Calculated properties

PBEsol on HSE06 geometries predicts that a scandium-on-zirconium substitution neighboring a chlorine-on-oxygen substitution in monoclinic zirconium(IV) oxide in P2₁/c (charge +1, spin 1/2, on the O site with 3 Zr at a mean 2.09 Å, about C1 symmetry, nucleus: Zr with 6 O at 2.03 to 2.28 Å and 1 Cl at 2.54 Å, 4.92 Å from the atom with the most spin) (remark: this charge is never the stable one) has a quadrupolar coupling constant of ⁹¹Zr of -37.1 MHz and a ∫(ρ↑ − ρ↓) dV over the atom's Voronoi cell of 0.016 electrons.
r²SCAN on HSE06 geometries predicts that a hydrogen interstitial defect neighboring a lanthanum-on-hafnium substitution in hafnium zirconate (HfZrO₄) in Pc (polar orthorhombic phase, Hf and Zr in alternate (001) planes, charge -1, spin 1/2, about C1 symmetry, nucleus: Zr with 7 O at 2.07 to 2.30 Å, with the most spin) (remark: not checked against measurements; this charge is never the stable one) has a quadrupolar coupling constant of ⁹¹Zr of 36.8 MHz.